Computed values

| Compound | Symmetry | Functional | ΔH_f [eV per atom] |
|---|---|---|---|
| VSi3 | I4/mmm, no. 139 | r²SCAN | 0.19 |
| MoCoRhCu | I-4m2, no. 119 | PBEsol | 0.06 |